First-principles data

* YAl2N3 (P21/m), (100) surface, 11.1 Å film: r2SCAN surface energy per unit area 2.89 J/m2
* Sn2Au (Fm-3m), (111) surface, thickness t = 15.4 Å: r²SCAN+SOC (remark: doubtful: it includes the strain energy of another functional's geometry) surface energy per unit area 0.39 J/m2
* SnSi2CGe2 (Cm), (010) surface, thickness t = 7.4 Å: PBE surface energy per unit area 0.66 J/m2
* K5Sr2Bi3 (I4/mmm), (100) surface, 8.6 Å film: PET-OMat-S (machine-learned potential) surface energy per unit area 0.28 J/m2
* ReZrSi (P-62m), (10-10) surface, thickness t = 18.0 Å: SevenNet-0 (machine-learned potential) surface energy per unit area 2.50 J/m2
* TaNbP2 (Imm2), (100) surface, 10.0 Å film: MACE-MPA-0 (machine-learned potential) surface energy per unit area 2.07 J/m2
* AlInAsSb (R3m), (11-20) surface, thickness t = 4.3 Å: optB88-vdW (remark: doubtful: it includes the strain energy of another functional's geometry) surface energy per unit area 0.43 J/m2
* L11 CuNi, (10-10) surface, thickness t = 3.5 Å: EAM (force field) surface energy per unit area 1.87 J/m2